DFT results

| compound | case | functional | remark | smallest-magnitude principal value of the ¹³⁹La hyperfine tensor [MHz] | lanthanum-139 principal hyperfine constant A2 (second largest in magnitude) [MHz] | largest-magnitude principal value of the ¹³⁹La hyperfine tensor [MHz] |
|---|---|---|---|---|---|---|
| A-type La2O3 | Sr_La-H_i complex, charge -1, spin 1/2, about Cs symmetry, nucleus: La with 7 O at 2.35 to 2.74 Å, 4.84 Å from the atom with the most spin, mean of 2 alike | HSE06 | this charge is never the stable one; the isotropic part lacks core polarization | 16.3 | 16.3 | 25.7 |